HSE06 predicts that Pd substituting for Ir in L12 TiIr3 [Pm-3m] (1 in 24) has a DOS near E_F (about ±0.4 eV) of 0.503 states/eV per atom. PET-OMAD-S (machine-learned potential) gives Cs3RbGe2Cl6Br2 [Amm2, #38] a highest Γ-point phonon frequency of the simulation cell of 243.9 cm^-1. PET-OMat-S+D3(BJ) (machine-learned potential) predicts that ordered InAs0.2Sb0.8 [Imm2, #44] has a G_H of 18.56 GPa, an isotropic Young's modulus in the Voigt–Reuss–Hill (VRH) scheme of 48.68 GPa, a polycrystalline Poisson's ratio ν (Hill average) of 0.311, an empirically predicted hardness H_V of 2.803 GPa, a longitudinal sound velocity v_l (polycrystalline) of 3.476 km/s and a v_t (polycrystal) of 1.820 km/s. r2SCAN gives a (001)-oriented MoNiB2 surface [Pnma, #62] (13.4-Å-thick slab) a DOS near E_F (about ±0.2 eV) of 0.296 states/eV per atom.